Computed values

crystal; system; method; remark; result
thermal ALD Ti5Si3 film on a Ti5Si3(0001) substrate with mixed Si/Ti termination, dosed with Ti[CH3CH(CH3)O]4, then SiH4, then H2; doses: 10 Pa for 2 s then 100 Pa for 10 s then 100 Pa for 10 s, with 5 s purges; a mean-field microkinetic model on rev-vdW-DF2 (worse than guessing on published processes); "this model missed its lab check; the model has no sink for the precursor's carbon, so any that stays limits growth; no growth of Ti5Si3, with solid SiC favoured; that may be false, as this functional puts deposition too far uphill"; "net Si gain per ALD cycle at a substrate temperature of 400 °C 0.00 atoms/nm²; net Ti gain per ALD cycle at a substrate temperature of 400 °C 0.00 atoms/nm²"
thermal ALD of TiSi2 on Si-terminated C49-TiSi2(021) (axes a < c < b) from Ti(N(CH3)2)2Cl2, then SiH3N(CH3)2; doses: 10 Pa for 2 s then 100 Pa for 10 s, with 5 s purges; a mean-field microkinetic model on rev-vdW-DF2 (worse than guessing on published processes); "this model missed its lab check; growth from the precursor alone may be false; the model has no sink for the precursor's carbon, so any that stays limits growth; no growth of TiSi2, with solid Si3N4 favoured; that may be false, as this functional puts deposition too far uphill"; "net Si gain per ALD cycle at a substrate temperature of 100 °C 0.00 atoms/nm²; net Ti gain per ALD cycle at a substrate temperature of 100 °C 0.00 atoms/nm²; net Si gain per ALD cycle at a substrate temperature of 200 °C 0.00 atoms/nm²; net Ti gain per ALD cycle at a substrate temperature of 200 °C 0.00 atoms/nm²"